Calculated properties

Compound; Space group; System; Theory; Remark; Formation energy [eV/atom]; expt.
tetragonal TaInSr2O6; I4/m, No. 87; -; LAK; doubtful: it includes the strain energy of another functional's geometry; -3.06; -
cubic AlCu2Mo; F-43m, No. 216; -; RPBE; -; 0.17; -
monoclinic InSn3Ni3; Cm, No. 8; -; DFT (PBE); -; -0.20; -
CdZn3O4; R3m; -; TPSS; doubtful: it includes the strain energy of another functional's geometry; -1.28; -
trigonal Fe8TaW3; P3m1, No. 156; -; DFT (PBE); doubtful; -0.07; -
tetragonal LiSbS2; P4/mmm, No. 123; -; r2SCAN+D3(BJ); doubtful: it includes the strain energy of another functional's geometry; -0.81; -
La3FeAl2O9; P4/mmm; -; DFT (PBE); -; -2.99; -
orthorhombic CoMgO2; Pmn2_1, No. 31; -; DFT (PBEsol); -; -1.64; -
rhombohedral LaBa2SbO6; R-3, No. 148; -; MACE-MPA-0 (machine-learned potential); -; -2.78; -
orthorhombic Ru2PbBaO6; Imm2, No. 44; -; WC; doubtful: it includes the strain energy of another functional's geometry; -1.40; -
tetragonal Nb2TiN3; I4/mmm, No. 139; -; rSCAN; -; -1.46; -
T1-phase NaNbO3; Cmcm; -; DFT (PBE); doubtful: it includes the strain energy of another functional's geometry; -2.51; NaNbO3 (orthorhombic, Pbcm): formation enthalpy = -1287 kJ/mol (298 K)
trigonal Ge2SbGaTe5; P3m1, No. 156; P3m1 ordered phase, 10% dissimilar pairs; rVV10; -; -0.11; -
monoclinic ordered NiGe0.5Si0.5; P2_1, No. 4; -; DFT (r2SCAN); doubtful: it includes the strain energy of another functional's geometry; -0.20; -
Sn4S5Se3; R3m; -; AM05; doubtful: it includes the strain energy of another functional's geometry; -0.35; -
NaLaTa2O7; P4/mmm; -; DFT (PBEsol); -; -2.93; -